First-principles data

| crystal | symmetry | system | functional | remark | result |
|---|---|---|---|---|---|
| amorphous In2O3 | - | O atom (bonded to 4 In; 2.89 Å from the defect) at an O vacancy holding one H (charge +1; as H on metal; the missing O was bonded to 3 In; nearest metals In at 1.9 Å, In at 2.3 Å, In at 2.4 Å, In at 3.4 Å and In at 4.0 Å) | LAK on r²SCAN geometries | such values missed their lab check; a learned potential made the glass | electric quadrupole coupling constant C_Q of the O-17 nucleus 0.98 MHz |
| hydroxylated monoclinic HfO2(-111), with 2.3 terminal OH and 2.3 bridging OH per nm² | - | O atom (in C8H8O2Ru; bonded to C) of the adsorbed product of the step Ru(chd)(CO)3 → Ru(chd)(CO)2* + CO (chd = 1,3-cyclohexadiene), coverage 0.76 per nm² | HSE06 ΔSCF on r²SCAN+rVV10 geometries | its lab check passed, but had no case like this; the product may have lower forms | E_B(O 1s) (adsorbate-free surface E_vac = 0, calibrated to one experimental line) 538.27 eV; O 1s binding energy shift relative to the substrate peak 3.07 eV |
| bare TiN(100) surface | - | surface Ti atom (bonded to 5 N, and to Si of the adsorbate; level with the adsorbate-free surface's top heavy atom) beside intact adsorbed SiH2I2, coverage 0.86 × 10¹⁴ cm⁻² | PBEsol ΔSCF on r²SCAN+rVV10 geometries | its lab check passed, but had no case like this; partly dissociated, with a bond stretched by over 18%; its calibration, in a metal, may not carry over | Ti 2p3/2 core-electron binding energy (CEBE) from E_F on a scale anchored to one measured line 454.80 eV |
| α-quartz silicon(IV) oxide | P3_221 | P-vacancy pair (P_Si–V_O), in the q = -1 charge state | r²SCAN | - | q_Bader(Si) for one atom 3.1 Å from the defect center 3.22 e; q_Bader(O) for one atom 3.1 Å from the defect center -1.62 e; q_Bader(Si) for one atom 3.2 Å from the defect center 3.22 e; q_Bader(Si) for one atom 3.5 Å from the defect center 3.21 e; q_Bader(O) for one atom 3.5 Å from the defect center -1.62 e; 2-atom average of the O net atomic charge (Bader) at 3.6 Å from the defect center -1.62 e |
| conversion of the ring species cyclo[CH2CH2CH2CH2CH2CH]* to cyclo[CH2CH2CH2CH2CHCH]* with release of H* onto Ru(0001) | - | - | harmonic transition-state theory on RPBE//rev-vdW-DF2 | - | base-10 logarithm of the forward reaction rate constant in s⁻¹ at 200 °C 9.7; base-10 logarithm of the forward reaction rate constant in s⁻¹ at 300 °C 10.3; base-10 logarithm of the forward reaction rate constant in s⁻¹ at 400 °C 10.8; log10 of the reverse rate constant in s⁻¹ at 300 °C, per site at unit coverages 7.0 |
| NiAl | Pm-3m | randomly placed interstitial C atoms, 2.8 per 100 lattice sites, begun on the site that a DFT search chose | PBEsol | the interstitials may not be on their most stable site; many interstitials left their starting site | root-mean-square displacement of atoms from their ideal lattice positions 0.14 Å; largest principal strain against the perfect crystal at equal volume (in any cell, uncertain by up to 2 points) 1.7 %; average number of Al neighbors per interstitial atom 2.4; average number of Ni neighbors per interstitial atom 3.7 |
| amorphous Al2O3 with 7.2 OH per nm² | - | C atom (in CH2O; bonded to 2 H and O, and to O of the surface) of reacted HCHO (turned into CH3O2 (with OH from the slab, on Al)), coverage 0.90 per nm² | r²SCAN ΔSCF on r²SCAN+rVV10 geometries | one small patch, and a learned potential made the glass; the surface is metastable, as it has a lower form; other products may be lower | E_B(C 1s) (adsorbate-free surface E_vac = 0, calibrated to one experimental line) 292.68 eV |
| elemental silicon | - | C-F pair (C_Si–F_i), charge 0, spin 1/2, about Cs symmetry, nucleus: Si with 1 F at 1.83 Å, 1 C at 1.95 Å and 2 Si at 2.38 to 2.39 Å, with the most spin | r²SCAN on HSE06 geometries | this charge is never the stable one; probably depends on the cell's size | N↑ − N↓ in the atom's Voronoi cell 0.187 electrons |
| low-density amorphous InGaZnO4 (5.24 g/cm³) | - | O atom (bonded to 2 In and 2 Zn; 3.04 Å from the defect) at interstitial H (charge -1; as H on metal; nearest metals Ga at 1.6 Å, In at 2.7 Å, Ga at 2.7 Å, Ga at 2.9 Å and Zn at 2.9 Å) | r²SCAN | such values missed their lab check; a learned potential made the glass; usually not the lowest form at this charge | electric quadrupole coupling constant C_Q of the O-17 nucleus 3.81 MHz; quadrupolar asymmetry parameter η_Q 0.69 |
| a-Ga2O3 | - | O atom (bonded to 3 Ga at 1.89 to 1.94 Å) (the lower in coupling of 2 such), pristine, quenched model 3 | r²SCAN with semicore states | such values missed their lab check; a learned potential made the glass | electric quadrupole coupling constant C_Q of the O-17 nucleus 5.49 MHz |
| BH2Cl adsorbed on Ir(111) | - | - | rev-vdW-DF2 | this method missed its lab check | surface binding energy of the adsorbate, E_b (negative if bound) -2.07 eV; formation energy referenced to gas-phase BH3, HCl and H2 -3.02 eV |
| aluminium | Fm-3m | freestanding [111]-oriented nanowire, 2.1 nm in diameter,, 151 atoms per period | r²SCAN | not checked against measurements | per-atom excess energy E_exc vs. bulk (0 K) 0.216 eV per atom; surface excess energy based on nominal area at 0 K 1.15 J/m^2 |
| single In impurity atom in a borosilicate glass of composition four B to 15 Si | - | charge state q = 0, lowest-energy site per supercell, averaged over supercells | PBEsol on r²SCAN geometries | not checked against measurements; the glass is a bond-switching model | E_sol vs. bulk In 2.27 eV; solution energy relative to a free indium atom -0.46 eV |
| gallium mononitride | - | As-vacancy pair (As_N–V_Ga), charge -2, spin 1/2, about Cs symmetry, nucleus: Ga with 4 N at 1.94 to 1.95 Å, 5.41 Å from the atom with the most spin, mean of 2 alike | HSE06 | the isotropic part lacks core polarization | isotropic hyperfine parameter a(⁶⁹Ga) 13.1 MHz; anisotropic part (A∥ − a_iso)/2 of the ⁶⁹Ga hyperfine interaction 1.42 MHz |
| amorphous 2:1:3 indium-gallium-zinc oxide | - | 90 O atoms, pristine, quenched model 2 | r²SCAN | such values missed their lab check; a learned potential made the glass | ¹⁷O C_Q magnitude averaged over all sites 3.18 MHz; average absolute nuclear quadrupole coupling constant (C_Q) of ¹⁷O for the 27 sites with 3-fold metal coordination 4.27 MHz; average absolute nuclear quadrupole coupling constant (C_Q) of ¹⁷O for the 63 sites with 4-fold metal coordination 2.71 MHz |
| gas-phase ion-pair formation e⁻ + InMe2(OSiH3) → InMe2⁺ + SiH3O⁻ + e⁻ | - | - | B2GP-PLYP-D3(BJ)//ωB97X-D3(BJ) | not checked against measurements | thermodynamic threshold energy at 0 K 6.95 eV |
| W | Im-3m | in uniaxial strain normal to (100), lateral lattice held | PBEsol | past the first instability in r2SCAN | true tensile stress at 36% strain 53.0 GPa |
| gas-phase dissociative ionization e⁻ + BMe2(NCO) → BMe(NCO)⁺ + CH3 + 2 e⁻ | - | - | B2GP-PLYP-D3(BJ)//ωB97X-D3(BJ) | not checked against measurements | thermodynamic threshold energy at 0 K 10.49 eV |
| Rh | Fm-3m | free-standing 0.19 nm thick (100) film, 1 atomic layer, 300 K, current along [001] | RPBE on rescaled r²SCAN geometries | not checked against measurements | conductance per unit width in the ballistic limit 7.03 G₀/nm; ballistic Landauer conductance per cross-sectional area G/A 2.83 ×10¹⁵ S/m²; ratio of ballistic conductance per cross-sectional area to that of the bulk 1.21; conductivity ratio σ/σ_bulk assuming equal, constant relaxation times 1.14; relative contribution of the majority spin channel to the total ballistic conductance 29 % |
| gaseous SiH3F | - | - | PBE0-D3(BJ) | - | molecular dipole 1.30 D; E(HOMO) -9.79 eV; theoretical E_gap (HOMO-LUMO) 9.32 eV; E_ZPE 71.4 kJ mol⁻¹; entropy at 298 K and standard pressure 239 J/(mol K); harmonic frequency of the mode with the highest IR intensity 2250 1/cm |
| proton bound to O at the 180° domain wall on (11-20) in R3c LiNbO3 | - | Y-type wall, q = +1, defect at (0.25, 0.625, 0.875) in the rhombohedral cell of the paraelectric parent, 82 Å² of wall per defect | HSE06 on r²SCAN+rVV10 geometries | not checked against measurements | barrier to domain-wall motion in the defect-free reference, same wall area 0.219 eV |
| the gas-phase reaction ZnCl(NHEt) → ZnHCl + HN=CHMe | - | - | ωB97M-V//PBE0-D3(BJ) | not checked against measurements | H_TS − H_reactants at 298 K, single step 171.5 kJ mol⁻¹; Gibbs activation energy of the one-step reaction at 298 K and 1 bar 175 kJ mol⁻¹; Gibbs activation energy of the one-step reaction at 500 K and 1 bar 177 kJ mol⁻¹; Gibbs activation energy of the one-step reaction at 700 K and 1 bar 178 kJ mol⁻¹ |
| gaseous GaC4Cl2H10N in the saturated vapor over solid Ga2(NHtBu)2Cl4 | - | crystalline molecular solid, P21/c symmetry, primitive-cell Z = 2 | r²SCAN-D4//rev-vdW-DF2 | the same calculation in rev-vdW-DF2 missed its lab check on differences between like compounds; melting and decomposition are ignored; this method overstates metal-organics' vapor pressures, on average over tenfold; a very soft mode may overstate the entropy and pressure | vapor mole fraction y_i at P_sat = 1 Torr 1.2e-09 |
| gas-phase protolysis Cu(iPr-amd) + N2H4 → Cu(NH2NH) + HiPr-amd | - | HiPr-amd: N,N'-diisopropylacetamidine, iPr-amd: N,N'-diisopropylacetamidinate | PW6B95-D3(BJ)//ωB97X-D3(BJ) | the same calculation in ωB97M-V missed its lab check on activation energies; the saddle lies below the separated products | 298 K activation enthalpy for the singlet channel measured from the separated-reactant asymptote -67.3 kJ mol⁻¹ |
| molecularly adsorbed 1,3-cyclopentadiene on Mo(321) | - | - | rev-vdW-DF2 | - | ΔE_ZPE upon adsorption -0.03 eV; Bader net charge Q_ads -0.81 e; adsorbate-induced work function change, one adsorbate per 1.11 nm² -0.43 eV; highest harmonic vibrational frequency of the adsorbate 3127 1/cm |
| the aqueous cleavage of the Zr-O bond of Zr(OH)3-OZr(OH)3 (a cluster model of ZrO2) by NH3 | - | 3 further explicit waters, etchant at 1 mol/L, a path on which the metal first binds the new group | r²SCAN-D4/SMD//B3LYP-D4 | this method missed its lab check; the metal has fewer neighbors than in many solids, so may react far more easily than its film; the metal may hold too few waters; ωB97M-V's barriers on metals are below measured ones; forms with a further bridge, which can be much lower, were left out | maximum Gibbs energy rise from the reactants or any minimum to a later transition state at 25 °C 59.5 kJ mol⁻¹; log₁₀(k_TST/s⁻¹) per bond (25 °C, [etchant] = 1 M) 2.4 |
| AlN(10-10) surface with one NH2 on every surface Al atom and one H on every surface N atom | - | etch step *Al + *NH2 + HCl(g) → *Al-Cl + NH3(g) (HCl turning NH2 into NH3), 0.93 nm² surface cell | HSE06-D3(BJ)//r²SCAN+rVV10 | - | theoretical E_g of the thin slab before reaction, surface states included 4.91 eV; E_HOMO − E_vac of the slab before reaction -5.93 eV; E_LUMO − E_vac of the slab before reaction -1.01 eV; theoretical post-step slab gap (thin slab, incl. surface states, free of gaseous products) 4.82 eV; highest occupied orbital energy ε_HOMO of the slab relative to E_vac (post-step, any volatile product removed) -6.29 eV; bottom of the slab's unoccupied states relative to vacuum at the end of the step, with any evolved gas removed -1.47 eV |
| CH3CCHC on the Ni/Si-terminated (111) surface of NiSi | - | - | rev-vdW-DF2 | - | Bader net charge Q_ads -2.15 e; adsorbate-induced work function change, one adsorbate per 1.16 nm² -0.33 eV; highest harmonic vibrational frequency of the adsorbate 2998 1/cm |
| gaseous BH(NH2)2 | - | name: diaminoborane | CCSD(T)//ωB97X-D3(BJ) | not checked against measurements | IP_ad 9.38 eV |
| amorphous Si3N4 with 4.3 NH2 and 4.3 NH per nm² | - | methoxo(methyl)bis(methylcyclopentadienyl)hafnium adsorbed on a full inhibitor layer of acetylacetone (enol) (bound by Hacac + NH2* → C5H7O2* + NH3; 3.4 per nm²), less one molecule per cell,, 1.16 nm² cell | transition-state theory on HSE06-D3(BJ)//r²SCAN+rVV10 | not checked against measurements; one patch of a glass that a learned potential made; the slab has a lower form; with estimated vibrations | molecular desorption activation energy from the local Arrhenius slope at 250 °C 0.83 eV; log10 of the rate coefficient for molecular desorption in s⁻¹ at 150 °C 8.9; log10 of the rate coefficient for molecular desorption in s⁻¹ at 250 °C 10.8; log10 of the rate coefficient for molecular desorption in s⁻¹ at 350 °C 12.0 |
| atomic C adsorbed on Si-terminated RhSi(011) (MnP structure type, axes b < a < c) | - | surface cell area 1.58 nm² | RPBE//rev-vdW-DF2 | not checked against measurements | mean reaction energy per adsorbate for forming the adlayer from CH4(g) and H2(g), at 0.6 nm⁻² 3.13 eV; mean reaction energy per adsorbate for forming the adlayer from CH4(g) and H2(g), at 2.5 nm⁻² 3.07 eV |
| TiAlN2 | I4_1/amd | Mo diffusing interstitially, chemically ordered alloy | optB86b-vdW on r²SCAN geometries | not checked against measurements; a lower path may be missing | migration energy for three-dimensional diffusion 2.03 eV; dissolution energy of Mo at the rate-limiting saddle point (reference: bulk molybdenum) 11.30 eV |